| Compound | Symmetry | Theory | Density of states within about 0.4 eV of the Fermi level [states/eV per atom] |
|---|---|---|---|
| RuPd3Ir2Si3 | No. 8 | HSE12s+SOC | 0.464 |
| MoIr | No. 62 | WC | 0.792 |